Computed values

- gaseous Ti(OMe)4(OMe2)⁺, doublet, cation of: (dimethyl ether)tetramethoxotitanium: ωB97X-D3(BJ) Ti Hirshfeld charge 0.62 e, lowest Hirshfeld charge on a single methoxo ligand -0.09 e, highest Hirshfeld charge on a methoxy ligand 0.27 e, Hirshfeld group charge of the Me2O ligand 0.35 e, Hirshfeld atomic spin population of titanium -0.01, min. Hirshfeld spin population of one OCH3 group 0.01